Compound, Space group, Case, Functional, Remark, Energy of substitution [eV]
wurtzite MgSe, P63mc, "Rh substituting for Mg, 1 in 24", HSE, doubtful: it includes the strain energy of another functional's geometry, 3.2
Sr2IrPt3Ge4, C222, "Ba substituting for Sr, 1 in 6", GGA-PBEsol, -, 0.3
InAl₂As₂Sb, #156, "selenium-on-arsenic substitution (site 3 of 4), 1/12 substitution", r2SCAN+SOC, doubtful: it includes the strain energy of another functional's geometry, 0.5
Mg₃BN₃, #123, "scandium-on-magnesium substitution (4-fold site), 1/24 substitution", SevenNet-l3i5 (machine-learned potential), -, -2.2
PdCu2Sn2, P-6m2, "Li substituting for Pd, 1 in 6", GGA-PBEsol, -, 0.5
antiperovskite Sr₃NBi, -, "sulfur-on-nitrogen substitution, 1/7 substitution", SevenNet-0 (machine-learned potential), -, -2.4
LaAg9Zn3, P-1, "Cd substituting for Ag (10-fold site), 1 in 18", DFT-LDA, doubtful: it includes the strain energy of another functional's geometry, 0.0
IrNiSi (iridium nickel silicide), #216, "zinc-on-silicon substitution, 1/8 substitution", DFT-LDA, doubtful: it includes the strain energy of another functional's geometry, 3.1